Calculated properties

## potassium calcium lanthanum fluoride (KCaLaF6) (P-6)
r²SCAN results
magnetic moment: 0.00 μB per atom

## MnAu3 (Pmmn)
r²SCAN results
average volume per atom: 17.0 A^3/atom